DFT results

Crystal  Space group  Theory  Hull distance [meV/atom]  Cohesive energy per atom [eV per atom]  Density ρ [g/cm3]
monoclinic SrH2Cl2  C2/m, monoclinic  r2SCAN+rVV10  75  3.53  2.28